Calculated properties

Formula	Space group	Theory	Result
KNi3F10	I-42m	PBE+U	largest spin moment on one atom 2.290 μB
Ba2SrTa2O8	R-3m	evGW0@PBEsol	theoretical band gap 6.19 eV